Computed values

α-Ge, As_Ge–Vac_Ge, at the measured lattice, charge 0, spin 1/2, about Cs symmetry, nucleus: Ge with 3 Ge at 2.47 to 2.55 Å, 3.52 Å from the atom with the most spin, mean of 2 alike | PBEsol on HSE06 geometries (remark: probably depends on the cell's size; sensitive to the k-mesh; the isotropic part lacks core polarization) | isotropic ⁷³Ge hyperfine coupling a -25.2 MHz | axial ⁷³Ge hyperfine coupling b (A∥ = a + 2b) -1.59 MHz